First-principles data

formula & system & theory & remark & highest temperature of the ALD window (scanned from 50 to 400 °C) [°C] \\
\hline
thermal ALD of Ru on Ru(0001) from Ru(dmpd)2, then O2, then NH3 & doses: 10 Pa for 2 s then 100 Pa for 10 s then 100 Pa for 10 s, with 5 s purges, dmpd: 2,4-dimethylpentadienyl & a mean-field microkinetic model on optB88-vdW//rev-vdW-DF2 (worse than guessing on published processes) & this model missed its lab check; the model has no sink for the precursor's carbon, so any that stays limits growth; no sign that the precursor is stable & 400 \\
thermal ALD of Rh on Rh(111) from [RhCl(CO)2]2, then chd & doses: 10 Pa for 2 s then 100 Pa for 10 s, with 5 s purges, chd: 1,3-cyclohexadiene & a mean-field microkinetic model on r²SCAN+rVV10//rev-vdW-DF2 (worse than guessing on published processes) & this model missed its lab check; the model has no sink for the precursor's carbon, so any that stays limits growth; no sign that the precursor is stable; the slab's lower magnetic state isn't used; the window has gaps; near this end, a gap in growth may be false, as a full layer can jam in the model; near this end, the cycles swing, perhaps falsely, and their mean is taken & 225 \\